DFT results

The etch step (*Ge)2(*SiH)SiF + HF(g) → (*Ge)(*SiH)SiF2 + *GeH (HF breaking the Si-Ge back bond; Ge in place of two of the site's Si neighbours) on Si(100)-(2×1):H with one H on each dimer atom (surface unit cell of 1.18 nm²) was studied in RPBE//r2SCAN+rVV10 (remark: not checked against measurements), where its reactant adsorption energy before reaction (negative means binding) equals -0.07 eV and its energy change from the separated reactants to the product equals -0.24 eV.

The reaction O-AlEt2* + H2O → O-AlEt(OH)* + C2H6 (co-reactant's ligand exchange; following O-H* + AlEt3 → O-AlEt2* + C2H6; the grafted Al is bonded to one O and one OH of the surface) on α-cristobalite SiO₂(101) surface with a single-silanol density of 4.9 nm⁻² (surface cell area 1.63 nm²) was studied in rev-vdW-DF2//r2SCAN+rVV10 (remark: not checked against measurements), where its reactant adsorption energy (negative if bound) equals -0.92 eV, its E_rxn (separated products vs. separated reactants) equals -1.10 eV, its reaction energy ΔE, separated reactants → separated products, at the most favorable site found equals -1.91 eV, its reaction energy from separated reactants to adsorbed products, before desorption equals -1.36 eV and its ΔE_des of the gaseous product equals 0.26 eV.